Compound, Symmetry, Method, Result
K2NaPuCl6, P2_1/c, r2SCAN+U, magnitude of the spin contribution to the plutonium magnetic moment in the presence of SOC 4.54 μB; net spin moment μS from a spin-orbit calculation 4.85 μB per formula unit
FrGdHgS3, Cmcm, r2SCAN+rVV10, magnitude of the spin contribution to the gadolinium magnetic moment in the presence of SOC 6.93 μB
Tl3Cu2CdF9, P-3m1, DFT (r2SCAN), magnitude of the spin contribution to the copper magnetic moment in the presence of SOC 0.77 μB; net spin moment μS from a spin-orbit calculation 1.99 μB per formula unit
HfNb2Se6, C2/m, r2SCAN+rVV10, magnitude of the spin contribution to the niobium magnetic moment in the presence of SOC 0.25 μB
ZnMnSnO4, P4_122, r2SCAN+U, magnitude of the spin contribution to the manganese magnetic moment in the presence of SOC 4.08 μB
CuMoTeO6, P-42_1m, r2SCAN+U+rVV10, magnitude of the spin contribution to the copper magnetic moment in the presence of SOC 0.76 μB; net spin moment μS from a spin-orbit calculation 1.00 μB per formula unit
Rb4AgNp3O12, Im-3m, r2SCAN+U, magnitude of the spin contribution to the silver magnetic moment in the presence of SOC 0.19 μB; magnitude of the spin contribution to the neptunium magnetic moment in the presence of SOC 0.97 μB
SrCo2SbF8, P-1, r2SCAN+U, magnitude of the spin contribution to the cobalt magnetic moment in the presence of SOC 2.25 μB; net spin moment μS from a spin-orbit calculation 5.00 μB per formula unit
Nb6CoSn2, P-62m, DFT (r2SCAN), magnitude of the spin contribution to the cobalt magnetic moment in the presence of SOC 0.59 μB
Li3UNp3S8, R-3m, DFT (r2SCAN), magnitude of the spin contribution to the uranium magnetic moment in the presence of SOC 1.94 μB; magnitude of the spin contribution to the neptunium magnetic moment in the presence of SOC 3.45 μB; net spin moment μS from a spin-orbit calculation 13.49 μB per formula unit
Bi3Cu2Sb3O14, C2/m, r2SCAN+U, magnitude of the spin contribution to the copper magnetic moment in the presence of SOC 0.73 μB
Rb2CoTe2, Ibam, r2SCAN+rVV10, magnitude of the spin contribution to the cobalt magnetic moment in the presence of SOC 2.28 μB
Ba2ThTcO6, Fm-3m, DFT (r2SCAN), magnitude of the spin contribution to the technetium magnetic moment in the presence of SOC 1.69 μB
Li2AgIrF8, Cmmm, DFT (r2SCAN), magnitude of the spin contribution to the silver magnetic moment in the presence of SOC 0.48 μB
NiCr2Te4, Fd-3m, DFT (r2SCAN), magnitude of the spin contribution to the nickel magnetic moment in the presence of SOC 0.77 μB; magnitude of the spin contribution to the chromium magnetic moment in the presence of SOC 3.11 μB; net spin moment μS from a spin-orbit calculation 4.82 μB per formula unit
URu2Al10, Cmcm, DFT (r2SCAN), magnitude of the spin contribution to the uranium magnetic moment in the presence of SOC 2.26 μB